Computed values

r²SCAN+rVV10 predicts that monoclinic ZrSe3(001) with a hexagonal Zn(0001) overlayer has a minimum interfacial distance of 2.69 Å and an interfacial dipole of -0.82 eV.
r²SCAN+rVV10 gives I4/mmm TaNi2(001) on I4/mcm Ba3TiS5(001) a minimum interfacial distance of 2.30 Å and an interfacial dipole of 1.00 eV.
r²SCAN+rVV10 predicts that tetragonal ZnGa2S4(100) with a cubic YMg(100) overlayer has a minimum interfacial distance of 2.57 Å and an interfacial dipole of -2.29 eV.
r²SCAN+rVV10 gives β-YSF(0001) with a cubic TiW(111) [bcc (111)] overlayer a minimum interfacial distance of 1.94 Å and an interfacial dipole of -1.01 eV.